First-principles data

crystal & theory & remark & density [g/cm³] & Young's modulus [GPa] & mean coordination of the cations & mean bond length [Å] & formation energy [eV/atom] \\
\hline
glassy SrO-ZrO2-HfO2 (38 mol% ZrO2 and 15 mol% HfO2, balance SrO) & r2SCAN+rVV10 & a learned potential made the glass & 5.434 & 77.8 & 6.13 & 2.329 & -3.49 \\
glassy SiO2-B2O3-Al2O3-TiO2 (18.3 mol% TiO2, 12.8 mol% B2O3 and 9.1 mol% Al2O3, balance SiO2) & r2SCAN+rVV10 & a learned potential made the glass & 2.464 & 67.7 & 3.92 & 1.644 & -2.94 \\